Calculated properties

1. BaAgAuGeS4 (C2): r2SCAN+rVV10 maximum phonon frequency 414 1/cm, ω_LO,max at Γ 414 1/cm, average phonon frequency 176 1/cm, θ_D (from mean phonon frequency) 337 K, largest phonon band gap 25 1/cm, zero-point vibrational energy (ZPVE) 32.7 meV atom⁻¹